{"formula": "BaAl2Ge2", "sg": "I4/mmm, No. 139", "case": "(001) surface, top layer half a plane of Ba, then Ge", "xc": "r²SCAN", "isotropic surface stress f (tensile positive) [N/m]": -0.1}
{"formula": "Er2Rh3Si", "sg": "R-3m, No. 166", "case": "(01-12) surface, top layer half a plane of RhSi, then Er", "xc": "r²SCAN", "isotropic surface stress f (tensile positive) [N/m]": 2.4}
{"formula": "Ca2ZnSbN", "sg": "P4/mmm", "case": "(100) surface, ending in half a plane of CaSb over CaZnN", "xc": "r²SCAN", "isotropic surface stress f (tensile positive) [N/m]": 0.1}
{"formula": "CeRh2P2", "sg": "P4/nmm", "case": "(100) surface, ending in CeRh2P2 over CeRh2P2", "xc": "r²SCAN", "isotropic surface stress f (tensile positive) [N/m]": 2.1}
{"formula": "EuGeS3", "sg": "P-1, No. 2", "case": "(001) surface, top layer 3 S, then Eu", "xc": "r2SCAN+rVV10", "isotropic surface stress f (tensile positive) [N/m]": 0.2}
{"formula": "Ba3Ge2N2", "sg": "P2_1/m, No. 11", "case": "(100) surface, top layer Ge, then Ba", "xc": "r2SCAN+rVV10", "isotropic surface stress f (tensile positive) [N/m]": 0.0}
{"formula": "Ni3Pt", "sg": "P4/mmm", "case": "(100) surface, ending in half a plane of Ni over NiPt", "xc": "r²SCAN", "isotropic surface stress f (tensile positive) [N/m]": 1.0}
{"formula": "rock-salt YTe", "sg": "Fm-3m", "case": "(110) surface, ending in YTe over YTe", "xc": "r2SCAN+rVV10", "isotropic surface stress f (tensile positive) [N/m]": 0.9}
{"formula": "Ca5Zn2In", "sg": "I4/mcm, No. 140", "case": "(001) surface, top layer half a plane of In, then 2 Ca", "xc": "r²SCAN", "isotropic surface stress f (tensile positive) [N/m]": -0.2}
{"formula": "gamma-molybdenum monocarbide", "sg": "P-6m2, No. 187", "case": "(0001) surface, top layer half a plane of C, then Mo", "xc": "r²SCAN", "isotropic surface stress f (tensile positive) [N/m]": 0.6}
{"formula": "HfZrN2", "sg": "R-3m", "case": "(0001) surface, ending in half a plane of Hf over N", "xc": "r²SCAN", "isotropic surface stress f (tensile positive) [N/m]": 0.3}
{"formula": "Sc5Sn3", "sg": "P6_3/mcm, No. 193", "case": "(0001) surface, top layer half a plane of Sc, then Sc3Sn3", "xc": "r²SCAN", "isotropic surface stress f (tensile positive) [N/m]": 0.4}